Computed values

r²SCAN + spin-orbit coupling gives monoclinic Mo1 Te6 V2 [C2/m] a MAE density of 0.73 MJ/m³ and a magnetic anisotropy ΔE of 0.53 meV per magnetic atom.